DFT results

HSE03 predicts that a (100)-oriented Ge1 Ni3 Rh4 surface (I4/mmm) (3.8 Å film) has a computed band gap of 0.0 eV. hybrid DFT (HSE06) gives Au1 Bi2 Cs3 Rb2 (R-3m) a computed band gap of 0.9 eV. hybrid DFT (HSE06) predicts that a (001) film of AgSnMnTe3 (about 9 Å thick (on the ordered crystal's own axes), with S for the outermost Te) has a largest on-site spin moment of 4.306 μB. DFT (r2SCAN) predicts that Ba2 Mn1 O6 Re1 (I4/mmm) (remark: doubtful) has a density of electronic states g(E) within roughly 0.4 eV on either side of the Fermi level of 0.388 states/eV per atom, a spin polarization ratio near the Fermi energy of -37.10 % and a largest on-site spin moment of 4.174 μB. mBEEF predicts that a neutral Sn-on-Au antisite in Na2AuSn3 (P63/mmc) (24-atom cell, from the pure elements) (remark: doubtful: it includes the strain energy of another functional's geometry) has a defect formation energy of 1.4 eV. DFT-PBEsol gives Ba1 Br3 I3 Pb2 (P-6) a crystal density of 6.672 g/cm3, a mean nearest-neighbour distance of 3.256 Å, a unit cell dimension a of 8.370 Å, a c lattice constant of 4.808 Å, a mean Ba–neighbor distance (9 nearest neighbors) of 3.453 Å and a mean Pb–neighbor distance (9 nearest neighbors) of 3.301 Å. TASK gives CsBeBr3 (C2/m) a computed largest eigenvalue gap in the neighborhood of the Fermi level of 7.815 eV and a computed gap between the highest occupied and lowest unoccupied levels of 7.815 eV. OFR2 predicts that a (100)-oriented Ca2 Hf3 O8 surface (C2/m) (15.7 Å film) (remark: doubtful: it includes the strain energy of another functional's geometry) has a surface energy per unit area of 0.8 J m-2.